Simulation summary

- Ba3YIn2O6 in P-3m1: r2SCAN average partial charge on barium by Bader partitioning 1.52 e, average partial charge on yttrium by Bader partitioning 2.18 e, average partial charge on indium by Bader partitioning 0.85 e, average partial charge on oxygen by Bader partitioning -1.40 e
- Ta₃FeRu₂ in Cmmm, no. 65: r2SCAN average partial charge on tantalum by Bader partitioning 1.06 e, average partial charge on iron by Bader partitioning -0.55 e, average partial charge on ruthenium by Bader partitioning -1.31 e